BeCdSe2 [Pna21] by SCAN (remark: doubtful: it includes the strain energy of another functional's geometry) => formation energy -0.79 eV/atom
orthorhombic SrPbCa₂Zn₂S₆ [Amm2] by DFT-r2SCAN => formation energy -1.59 eV/atom